Calculated properties

- Se vacancy with one H atom added, near the a-Al$_{2}$O$_{3}$/ML-WSe$_{2}$ interface, distance to interface 1 = 1.6 Å, in 1L-WSe$_{2}$: HISS (remark: one site in one model; shallow levels aren't counted; the passivant doesn't stay bonded at the defect; includes a wider rearrangement of the stack; the defect moves or rebonds away from this site; its depth differs with its charge) thermodynamically stable charge state for a Fermi energy at the VBM of single-layer WSe$_{2}$ 1 e, ground-state defect charge q with ε$_{F}$ at the monolayer WSe$_{2}$ conduction-band minimum -1 e